Task: estimate the LAK on r2SCAN geometries result for an O atom (bonded to 3 In and 1 Zn; 2.75 Å from the defect) at an O vacancy holding two H (charge +2; as one H on metal and a hydroxyl; the missing O was bonded to 2 In and 2 Zn; nearest metals Zn at 1.9 Å, Zn at 2.0 Å, In at 2.3 Å, In at 2.7 Å and Ga at 3.5 Å) in InGaZnO4 in a low-density amorphous state at 5.24 g/cm³ (remark: such values missed their lab check; a learned potential made the glass).
Answer: ¹⁷O NMR quadrupolar coupling parameter C_Q 2.92 MHz